First-principles data

Task: estimate the PET-OMat-S (machine-learned potential) result for WSiC2 in P3m1.
Answer: mean atomic volume 12 Å³ per atom

Q: What does LDA give for In<sub>4</sub>Te<sub>3</sub>(10-11) surface in R-3m (7.4 Å thick layer) (remark: doubtful: it includes the strain energy of another functional's geometry)?
A: The surface energy is 0.5 J m-2.

Q: What does rev-vdW-DF2 give for Co substituting for Ti in alpha-TiCl3 in R-3 (12.5% Co)?
A: The density of electronic states g(E) within roughly 0.4 eV on either side of the Fermi level is 0.642 states/eV per atom, the spin polarization near E<sub>F</sub> is 47.93 %, the net spin magnetization integrated over the cell is 6.999 Bohr magnetons and the maximum local spin moment is 2.053 Bohr magnetons.

Task: estimate the PBEsol result for the (11-20) surface of TaC in P63mc (5.1 Å film) (remark: doubtful: the average over energy may be far from the value at the Fermi level itself, and can even change the other way).
Answer: density of electronic states g(E) within roughly 0.2 eV on either side of the Fermi level 0.384 states/eV per atom

Task: estimate the PBE result for the (110) surface of chalcopyrite CuAlS2 in I-42d (5.7 Å film).
Answer: average nearest-neighbor distance 2.237 Å, film thickness (nucleus to nucleus) 4.401 Å and shortest interatomic distance 2.184 Å

Task: estimate the PBE result for HfZrO<sub>4</sub>(100) surface in Pmmn (7.2 Å thick layer).
Answer: average nearest-neighbor distance 2.023 Å, film thickness (nucleus to nucleus) 5.735 Å and shortest interatomic distance 2.006 Å

Task: estimate the PBEsol result for the (11-20) surface of Cs4CdAsP in R3m (15.5 Å film).
Answer: electron affinity χ 2.0 eV

Q: What does PET-OMat-S (machine-learned potential) give for MgCd2ZnS4 in I-4?
A: The incompressibility is 57 GPa.

Q: What does PET-OMat-S (machine-learned potential) give for TaSiC<sub>2</sub>(10-10) surface in P6<sub>3</sub>mc (8.3 Å thick layer)?
A: The surface energy is 1.6 J m-2.

Q: What does PBE give for neutral interstitial Co in CoNi<sub>3</sub>Si<sub>8</sub> in Pmmm (24 atoms/cell)?
A: The density of electronic states g(E) within roughly 0.4 eV on either side of the Fermi level is 0.196 states/eV per atom.

Q: What does PBE give for hexagonal Na<sub>3</sub>Sb in P6<sub>3</sub>/mmc?
A: The lattice constant a is 5.361 Å, the length of lattice vector c is 9.533 Å, the volumetric mass density is 2.670 g/cc, the average nearest-neighbor distance is 3.133 Å and the shortest interatomic distance is 3.095 Å.
As measured, it has a = 5.36, c = 9.5 Å (α, hexagonal) and a density of 2.68 g/cm³ (hexagonal, calculated from X-ray cell).

Q: What does PBEsol give for Sr<sub>4</sub>Ca<sub>4</sub>Sn<sub>3</sub>Ge in Pm?
A: The mean atomic volume is 33 Å³ per atom.

Q: What does HSEsol give for substitutional P on the S site (site 3 of 4) in HfSnS<sub>4</sub> in P3m1 (substituted fraction x = 1/16)?
A: The theoretical largest E<sub>g</sub> near the Fermi energy is 1.254 eV and the theoretical highest occupied to lowest unoccupied eigenvalue gap is 0.000 eV.

Task: estimate the PBEsol result for W<sub>2</sub>CoPtP<sub>2</sub>(100) surface in Pmn2<sub>1</sub> (5.9 Å thick layer) (remark: doubtful: it includes the strain energy of another functional's geometry).
Answer: surface energy 2.1 J m-2

Task: estimate the PBE result for SrTe<sub>2</sub> in Pa-3.
Answer: ΔE<sub>f</sub> -1.1 eV atom⁻¹

Q: What does RPBE+D3 give for a sheet of InTe in R3m (1 layer)?
A: The electron affinity χ is 3.9 eV.